DFT results

We ran r2SCAN meta-GGA on rhombohedral Ga2CdSe2 (space group R-3m) and found that its electron effective mass for density of states calculations is 0.34 m_0, its density of states effective mass of holes mdh is 2.14 m_0, its r2SCAN-calculated average mh* is 0.61 m_0, its smallest vertical gap to the next band up among states near the conduction band edge is 0.19 eV, its minimum directional electron effective mass is 0.19 m_0 and its maximum directional electron effective mass is 0.21 m_0.

We ran r2SCAN+rVV10 on a neutral In vacancy in In5As3S3 (space group Cm) (In-rich) and found that its formation enthalpy is 2.7 eV.

We ran r2SCAN meta-GGA on cubic Be5Pt (space group F-43m) and found that its ΔEf is -0.5 eV per atom.

When monoclinic Zn3TeSe2 (space group Cc) is calculated with r2SCAN+rVV10, the mean atomic volume is 24 Å3/atom.

When cotunnite HfO2 (space group Pnma) (bands: hse06, direction: fastest, kelvin: 300, field: 100, length: 50) is calculated with ensemble Monte Carlo (on r2SCAN's valleys corrected by HSE06), the electron peak velocity v_peak is 1.49 10⁷ cm/s, the field strength at which the electron drift velocity rises to 90% of its maximum is 650 kV/cm, the field Ep at the maximum of the electron velocity-field characteristic is 930 kV/cm, the (v_peak − vd(2E_peak))/v_peak for electrons is 29 %, the electron drift velocity vd at E = 100 kV/cm is 0.54 10⁷ cm/s and the average electron energy at 100 kV/cm is 0.046 eV.

We ran r2SCAN meta-GGA on K3BiO3 (space group I-43m) and found that its ΔEf is -1.5 eV per atom.

We ran r2SCAN meta-GGA on the neutral cadmium vacancy (V(Cd)) in tetragonal Zn2CdMg2S5 (space group I-4m2) (Cd-rich) and found that its formation enthalpy is 4.6 eV.

We ran r2SCAN meta-GGA on the chlorine interstitial (Cl(i)) in monoclinic V5C2 (space group C2/c) (remark: with one C atom pushed out of its site, with the framework broken) and found that its binding energy (BE) of one additional Cl atom is -1.27 eV.

When monoclinic CrFeY2O6 (space group P21/c) is calculated with r2SCAN+U, the magnetic moment is 0.0 μB per atom.

When the (112) surface of MoB (space group I41/amd) is calculated with PET-MAD, on structures that it relaxed and DFT didn't (remark: on (112), next to B and Mo), the energy barrier for dissociating gaseous H2 on the surface from a machine learning force field (MLFF), with structures optimised by the same model is 0.01 eV, the dissociation barrier of adsorbed H2 (MLIP, on MLIP-relaxed structures) is 0.42 eV, the H2 dissociation TS energy from a machine-learning potential on structures it optimized is 0.01 eV and the MLIP energy of adjacent coadsorbed H2 fragments (MLIP-relaxed structures) is -0.70 eV.

We ran r2SCAN meta-GGA on a (110)-oriented tetragonal Zr2Hf3Si4 surface (space group P41212) and found that its E_surf is 2.0 J/m2.

When Hf4ZnGa10Al (space group P4mm) is calculated with r2SCAN+rVV10, the ΔEf is -0.4 eV per atom.